Calculated properties

compound & system & theory & remark & ETS − E(separated reactants) [eV] & ΔE‡ (from the adsorbed state) [eV] & ΔETS = ETS(with inhibitor) − ETS(without inhibitor), best site on each surface [eV] & ΔE_rxn (separated reactants → adsorbed products) [eV] & reaction energy between isolated reactants and isolated products [eV] \\
\hline
amorphous SiO2 with 4.1 OH per nm² & reaction O-H* + HfI4 → O-HfI3* + HI at a full inhibitor layer of trimethoxy(propyl)silane (bound by Si(nPr)(OMe)3 + H* → SiC5H13O2* + CH4O; 2.8 per nm²), less one molecule per cell,, 1.45 nm² cell & r²SCAN+rVV10 & not checked against measurements; one patch of a glass that a learned potential made; the slab has a lower form & -0.70 & 0.68 & 0.11 & -1.06 & -0.77 \\